Calculated properties

1. LaPtSi2 [C2/c], gallium on the silicon site (GaSi) (3-fold site), substituted fraction x = 1/16: r2SCAN meta-GGA density of states within about 0.4 eV of the Fermi level 0.355 states/eV per atom
2. NbVO5 [C2/m], Ti substituting for Nb, 1 in 6: r²SCAN+D3(BJ) mean distance from the doped site to its 6 nearest neighbours 1.978 Å, change in volume per atom -0.099 %